Computed values

the gas-phase silylation Mo(CH2CHCH2)Cp(CO)2 + SiH4 → Mo(SiH3)Cp(CO)2 + CH3CHCH2; transition-state theory with Eckart tunneling on r2SCAN-D4//ωB97X-D3(BJ) (remark: not checked against measurements; part of the path wasn't followed, so the barrier may be higher); log10 of the rate constant in cm³ molecule⁻¹ s⁻¹ (100 °C, high-pressure limit): -28.1; log10 of the rate constant in cm³ molecule⁻¹ s⁻¹ (200 °C, high-pressure limit): -24.9; log10 of the rate constant in cm³ molecule⁻¹ s⁻¹ (300 °C, high-pressure limit): -22.8; log10 of the rate constant in cm³ molecule⁻¹ s⁻¹ (400 °C, high-pressure limit): -21.2
the gas-phase ligand exchange MoH2Cp2 + Zn(C2H5)2 → MoH(C2H5)Cp2 + ZnH(C2H5); transition-state theory with Eckart tunneling on PBE0-D3(BJ)//ωB97X-D3(BJ) (remark: not checked against measurements; part of the path wasn't followed, so the barrier may be higher); log10 of the rate constant in cm³ molecule⁻¹ s⁻¹ (100 °C, high-pressure limit): -37.6; log10 of the rate constant in cm³ molecule⁻¹ s⁻¹ (200 °C, high-pressure limit): -33.1; log10 of the rate constant in cm³ molecule⁻¹ s⁻¹ (300 °C, high-pressure limit): -30.1; log10 of the rate constant in cm³ molecule⁻¹ s⁻¹ (400 °C, high-pressure limit): -28.0
gas-phase abstraction from SiH₂Cl₂ by atomic oxygen to form SiHCl₂ and OH; transition-state theory with Eckart tunneling on PW6B95-D3(BJ)//ωB97X-D3(BJ); log10 of the rate constant in cm³ molecule⁻¹ s⁻¹ (100 °C, high-pressure limit): -10.7; log10 of the rate constant in cm³ molecule⁻¹ s⁻¹ (200 °C, high-pressure limit): -10.8; log10 of the rate constant in cm³ molecule⁻¹ s⁻¹ (300 °C, high-pressure limit): -10.9; log10 of the rate constant in cm³ molecule⁻¹ s⁻¹ (400 °C, high-pressure limit): -10.9
addition reaction OsO₄ + NH₃ → OsO₂(NH₂O)(OH) in the gas phase; transition-state theory with Eckart tunneling on r2SCAN-D4//ωB97X-D3(BJ) (remark: not checked against measurements; may be far slower at low pressure); log10 of the rate constant in cm³ molecule⁻¹ s⁻¹ (100 °C, high-pressure limit): -34.1; log10 of the rate constant in cm³ molecule⁻¹ s⁻¹ (200 °C, high-pressure limit): -29.6; log10 of the rate constant in cm³ molecule⁻¹ s⁻¹ (300 °C, high-pressure limit): -26.6; log10 of the rate constant in cm³ molecule⁻¹ s⁻¹ (400 °C, high-pressure limit): -24.5
bimolecular gas-phase exchange NbI₅ + AlH(CH₃)₂ → NbHI₄ + Al(CH₃)₂I; transition-state theory with Eckart tunneling on PBE0-D3(BJ)//ωB97X-D3(BJ) (remark: not checked against measurements; in ωB97M-V at 300 °C it's limited by collisions, so only an upper bound; overstated, as the saddle lies below the reactants); log10 of the rate constant in cm³ molecule⁻¹ s⁻¹ (100 °C, high-pressure limit): -9.5; log10 of the rate constant in cm³ molecule⁻¹ s⁻¹ (200 °C, high-pressure limit): -9.5; log10 of the rate constant in cm³ molecule⁻¹ s⁻¹ (300 °C, high-pressure limit): -9.4; log10 of the rate constant in cm³ molecule⁻¹ s⁻¹ (400 °C, high-pressure limit): -9.4
the gas-phase protolysis RhCl(CO)2 + (CH3)2NNH2 → Rh(CH3N(CH3)NH)(CO)2 + HCl; transition-state theory with Eckart tunneling on ωB97M-V//ωB97X-D3(BJ) (remark: this method missed its lab check on rates; overstated, as the saddle lies below the reactants; the pair may be trapped as a complex); log10 of the rate constant in cm³ molecule⁻¹ s⁻¹ (100 °C, high-pressure limit): -10.5; log10 of the rate constant in cm³ molecule⁻¹ s⁻¹ (200 °C, high-pressure limit): -11.5; log10 of the rate constant in cm³ molecule⁻¹ s⁻¹ (300 °C, high-pressure limit): -12.4; log10 of the rate constant in cm³ molecule⁻¹ s⁻¹ (400 °C, high-pressure limit): -12.9
the gas-phase protolysis Pt(MeCp)(CH3)3 + CH3OH → Pt(CH3O)(CH3)3 + MeCpH, MeCpH: 1-methylcyclopentadiene; transition-state theory with Eckart tunneling on PBE0-D3(BJ)//ωB97X-D3(BJ) (remark: the same calculation in ωB97M-V missed its lab check on rates); log10 of the rate constant in cm³ molecule⁻¹ s⁻¹ (100 °C, high-pressure limit): -28.5; log10 of the rate constant in cm³ molecule⁻¹ s⁻¹ (200 °C, high-pressure limit): -24.4; log10 of the rate constant in cm³ molecule⁻¹ s⁻¹ (300 °C, high-pressure limit): -22.5; log10 of the rate constant in cm³ molecule⁻¹ s⁻¹ (400 °C, high-pressure limit): -21.4
the gas-phase addition MoO2I2 + HCHO → Mo(HCOO)(OH)I2; transition-state theory with Eckart tunneling on r2SCAN-D4//ωB97X-D3(BJ) (remark: not checked against measurements; needs a change of spin, so may be far slower; may be far slower at low pressure; a path in another spin may be far faster); log10 of the rate constant in cm³ molecule⁻¹ s⁻¹ (100 °C, singlet path, high-pressure limit): -39.3; log10 of the rate constant in cm³ molecule⁻¹ s⁻¹ (200 °C, singlet path, high-pressure limit): -34.7; log10 of the rate constant in cm³ molecule⁻¹ s⁻¹ (300 °C, singlet path, high-pressure limit): -31.5; log10 of the rate constant in cm³ molecule⁻¹ s⁻¹ (400 °C, singlet path, high-pressure limit): -29.1
the gas-phase ligand exchange Co(CH2CHCH2)(CO)3 + BH3 → CoH(CO)3 + BH2CH2CHCH2; transition-state theory with Eckart tunneling on r2SCAN-D4//ωB97X-D3(BJ) (remark: not checked against measurements); log10 of the rate constant in cm³ molecule⁻¹ s⁻¹ (100 °C, high-pressure limit): -21.8; log10 of the rate constant in cm³ molecule⁻¹ s⁻¹ (200 °C, high-pressure limit): -20.0; log10 of the rate constant in cm³ molecule⁻¹ s⁻¹ (300 °C, high-pressure limit): -18.8; log10 of the rate constant in cm³ molecule⁻¹ s⁻¹ (400 °C, high-pressure limit): -18.0
gas-phase oxidative addition of NH₃ to Ir(CH₂CHCH₂)(CO)₂ to form IrH(CH₂CHCH₂)(NH₂)(CO)₂; transition-state theory with Eckart tunneling on PW6B95-D3(BJ)//ωB97X-D3(BJ) (remark: the same calculation in ωB97M-V missed its lab check on rates; may be far slower at low pressure); log10 of the rate constant in cm³ molecule⁻¹ s⁻¹ (100 °C, high-pressure limit): -34.1; log10 of the rate constant in cm³ molecule⁻¹ s⁻¹ (200 °C, high-pressure limit): -29.8; log10 of the rate constant in cm³ molecule⁻¹ s⁻¹ (300 °C, high-pressure limit): -26.9; log10 of the rate constant in cm³ molecule⁻¹ s⁻¹ (400 °C, high-pressure limit): -24.8
gas-phase reaction Hf(CH3)2Cp2 + Si(OH)(NH2)3 → Hf(OSi(NH2)3)(CH3)2Cp + CpH, second reactant: a molecular model of a silanol on nitride; surface modeled: silicon nitride; transition-state theory with Eckart tunneling on ωB97M-V//ωB97X-D3(BJ) (remark: not checked against measurements; part of the path wasn't followed, so the barrier may be higher); log10 of the rate constant in cm³ molecule⁻¹ s⁻¹ (100 °C, high-pressure limit): -24.9; log10 of the rate constant in cm³ molecule⁻¹ s⁻¹ (200 °C, high-pressure limit): -23.2; log10 of the rate constant in cm³ molecule⁻¹ s⁻¹ (300 °C, high-pressure limit): -22.1; log10 of the rate constant in cm³ molecule⁻¹ s⁻¹ (400 °C, high-pressure limit): -21.3
gas-phase reaction SiCl(CH3)3 + HOSiH2OSiH2OH → Si(CH3)3(OSiH2OSiH2OH) + HCl, second reactant: a molecular model of a pair of neighbouring silanols; surface modeled: silica; transition-state theory with Eckart tunneling on PBE0-D3(BJ)//ωB97X-D3(BJ) (remark: not checked against measurements; a proton relay through the neighboring OH wasn't searched, and can be far lower); log10 of the rate constant in cm³ molecule⁻¹ s⁻¹ (100 °C, high-pressure limit): -28.2; log10 of the rate constant in cm³ molecule⁻¹ s⁻¹ (200 °C, high-pressure limit): -25.7; log10 of the rate constant in cm³ molecule⁻¹ s⁻¹ (300 °C, high-pressure limit): -24.1; log10 of the rate constant in cm³ molecule⁻¹ s⁻¹ (400 °C, high-pressure limit): -22.9